Task: estimate the r²SCAN+rVV10 result for a Cd substitutional on In in AlInZrHf in P4mm (site fraction 1/8).
Answer: N(E) within ~0.4 eV of EF 0.622 states/eV per atom

Q: What does DFT (r2SCAN) give for the (010) Li3SbNi2O6 surface in C2/m (13.4 Å thick)?
A: The calculated band gap is 1.6 eV.

Q: What does optB88-vdW give for a Ga substitutional on Al (site 2 of 4) in Al8NbHf3 in Cm (site fraction 1/24) (remark: doubtful: it includes the strain energy of another functional's geometry)?
A: The substitution energy E_sub is 0.1 eV.

Task: estimate the HSEsol result for a sheet of AuGaBrI3 in P1 (1 layer).
Answer: calculated band gap 3.3 eV

Q: What does hybrid DFT (HSE06) give for Mn6BGe2 in P31m?
A: The N(E) within ~0.4 eV of EF is 0.318 states/eV per atom, the electron spin polarization in an energy window around EF is -47.81 % and the maximum local spin moment is 3.667 Bohr magnetons.

Q: What does DFT (PBEsol) give for the (100) Ga3Sr2 surface in Fdd2 (15.6 Å thick)?
A: The N(E) within ~0.2 eV of EF is 0.633 states/eV per atom.

Task: estimate the DFT (PBEsol) result for In substituting for Ge (4-fold site) in La2AgZn4Ge3 in C222 (1 in 9).
Answer: N(E) within ~0.4 eV of EF 0.317 states/eV per atom

Q: What does HISS give for a nanosheet of MoWTa2O11 in R3m (1 ML) (remark: doubtful)?
A: The ionization potential is 10.8 eV.

Q: What does DFT (PBEsol) give for a neutral missing vanadium atom (8-fold site) in Pd2V3 in I4/mmm (V-rich environment, 25 atoms per supercell)?
A: The defect formation enthalpy ΔHf is 2.7 eV.

Q: What does DFT (PBEsol) give for the (101) Fe4Mo surface in I4/m (7.9 Å thick)?
A: The WF is 4.4 eV.

Q: What does PET-OMat-S (machine-learned potential) give for Sn2Pd2La in C2/m?
A: The lowest q = 0 optical phonon frequency ν_opt (minus sign if imaginary) is 16.21 cm-1.

Q: What does TASK give for Al4Mn in I4/m?
A: The net magnetic moment μ is 0.5 Bohr magnetons per atom.

Q: What does rVV10 give for a nanosheet of Ni2VTe3 in P21/m (2L)?
A: The cleavage energy is 0.5 J/m².

Task: estimate the DFT (r2SCAN) result for a neutral missing Sn atom (site 1 of 2) in a sheet of Sn3MgO4 (32-atom supercell) (remark: doubtful).
Answer: ionization potential 5.0 eV

Task: estimate the DFT (r2SCAN) result for the (110) ordered MgZr0.5Ti0.5 surface in P4mm (10.5 Å thick).
Answer: specific surface energy 1.4 J/m²

Q: What does HISS give for the (11-20) MoWNb2C4 surface in P3m1 (5.9 Å thick)?
A: The calculated band gap is 0.0 eV.